Simulation summary

HSE06 hybrid DFT run on RhCo4Ga5 [P4/mmm] (remark: doubtful) finished: degree of spin polarisation around E_F = -16.52 %
optB86b-vdW run on Cd5ZnSe5Te [Pmm2], Au_Cd defect (site 5 of 5), 1 of 10 replaced (remark: doubtful) finished: net spin magnetic moment per cell = 0.350 μ_B, highest spin moment of any atom = 0.084 μ_B